Calculated properties

We ran HSE03 on Ta₂CO in P3m1 (in the unit cell of Ta₂CN) and found that its DOS within ~0.2 eV of E_F is 0.122 states/eV per atom.
We ran hybrid DFT (HSE06) on Al₅CuMoNb in Pmm2 and found that its DOS within ~0.2 eV of E_F is 0.245 states/eV per atom.
We ran r²SCAN+D3(BJ)+SOC on Al₂Ag₂La in I4/mmm and found that its DOS within ~0.2 eV of E_F is 0.553 states/eV per atom.
We ran DFT-PBEsol on MnAgZnIn in P4mm (remark: doubtful: it relaxed to a cell whose proportions differ from the given one's by over 8%) and found that its DOS within ~0.2 eV of E_F is 0.520 states/eV per atom, its average Fermi velocity is 4.110 10⁵ m/s, its electron spin polarization in an energy window around E_F is -16.29 % and its largest local spin magnetic moment μ_spin is 3.005 μB.
When SnNiAuPd in P3m1 is calculated with DFT-PBEsol, the DOS within ~0.2 eV of E_F is 0.492 states/eV per atom, the average Fermi velocity is 4.703 10⁵ m/s, the isotropic shear modulus μ (Hill approximation) is 13.63 GPa, the E_VRH is 39.46 GPa, the C11 is 133.8 GPa and the C12 is 127.3 GPa.
We ran MS-PBEl on LiIr2Ge2 in I4/mmm and found that its DOS within ~0.2 eV of E_F is 0.414 states/eV per atom.
We ran DFT-PBEsol on MnLi5 in Cmmm (remark: not the ground state) and found that its DOS within ~0.2 eV of E_F is 0.689 states/eV per atom, its electron spin polarization in an energy window around E_F is -37.21 % and its largest local spin magnetic moment μ_spin is 4.202 μB.
When Au₂NaCl₃ in I4/mmm (in the unit cell of NaAg₂Cl₃) is calculated with DFT (LDA), the DOS within ~0.2 eV of E_F is 0.213 states/eV per atom.
When Tl₃H₂F in Immm (at a pressure of 1.5 GPa) is calculated with DFT (LDA), the DOS within ~0.2 eV of E_F is 0.161 states/eV per atom.
When Cr3Si-type PtMo₃ is calculated with HISS, the DOS within ~0.2 eV of E_F is 0.671 states/eV per atom.
When WCo2B4 in Immm is calculated with DFT-PBEsol, the DOS within ~0.2 eV of E_F is 0.234 states/eV per atom, the isotropic shear modulus μ (Hill approximation) is 196.5 GPa, the E_VRH is 493.2 GPa, the ν_H is 0.255, the v_L (polycrystal) is 7.677 km/s and the polycrystalline shear wave velocity is 4.403 km/s.
We ran WC on RhPt₃ in P6̄m2 and found that its DOS within ~0.2 eV of E_F is 1.880 states/eV per atom and its average Fermi velocity is 2.947 10⁵ m/s.
When Al₂B in P3̄m1 (in the unit cell of Al₂C) is calculated with rVV10, the DOS within ~0.2 eV of E_F is 0.361 states/eV per atom and the average Fermi velocity is 8.830 10⁵ m/s.
We ran mBEEF on Al₅PtNbTi in Pmm2 and found that its DOS within ~0.2 eV of E_F is 0.472 states/eV per atom.
We ran DFT (LDA) on zirconium monogermanide in P6₃/mmc and found that its DOS within ~0.2 eV of E_F is 0.399 states/eV per atom, its average Fermi velocity is 4.305 10⁵ m/s and its total-energy difference E − E_Fm3̄m is 213.7 meV per atom.
When RuV₂TiN₂ in Imm2 is calculated with DFT (r2SCAN), the DOS within ~0.2 eV of E_F is 0.594 states/eV per atom, the isotropically averaged Drude plasma energy is 2.518 eV and the directionally averaged resistivity–mean free path product is 18.46 10⁻¹⁶ Ω m².
We ran DFT (r2SCAN) on IrNiCo₂Zr₂ in C2/m and found that its DOS within ~0.2 eV of E_F is 1.160 states/eV per atom.
We ran r²SCAN+SOC on InHf₂N in R3̄m and found that its DOS within ~0.2 eV of E_F is 0.351 states/eV per atom and its average Fermi velocity is 4.623 10⁵ m/s.
When Au₃Mn₂Mg in P4/mmm is calculated with DFT (LDA) (remark: not the ground state), the DOS within ~0.2 eV of E_F is 0.606 states/eV per atom, the electron spin polarization in an energy window around E_F is -49.42 % and the largest local spin magnetic moment μ_spin is 3.765 μB.
We ran DFT (r2SCAN) on ordered Sn₀.₅Ge₀.₂Si₀.₃ in Imm2 ((100) biaxial strain, ε = -1.6%) and found that its DOS within ~0.2 eV of E_F is 0.085 states/eV per atom, its total energy per atom referenced to zero strain is 5.010 meV per atom and its mean in-plane stress (negative in compression) is -1.827 GPa.
We ran AM05 on In₃CuSc₃Si₂ in P6̄2m and found that its DOS within ~0.2 eV of E_F is 0.583 states/eV per atom.
When SnAuNi in I4/mmm (under uniaxial strain of +1.5% in the [100] direction, other dimensions fixed) is calculated with HISS+SOC, the DOS within ~0.2 eV of E_F is 0.407 states/eV per atom.
When δ-Al₃Pd₂ ((112̄0) biaxial strain, ε = +2%) is calculated with hybrid DFT (HSE06), the DOS within ~0.2 eV of E_F is 0.214 states/eV per atom and the mean in-plane stress (negative in compression) is 4.732 GPa.
When Zr3MoIn2C2 in P3m1 is calculated with DFT (r2SCAN), the DOS within ~0.2 eV of E_F is 0.357 states/eV per atom.